DFT results

The (100) surface of In2GaAs2Sb (Imm2) (8.8 Å film) was studied in DFT-HSE06, where its computed smallest valence-to-conduction band gap at the same k-point equals 1.495 eV.

Within HSEsol, an atomically thin sheet of ScGe₂SbSe₅ (P3m1) (1L) is found to have a computed smallest valence-to-conduction band gap at the same k-point of 1.064 eV.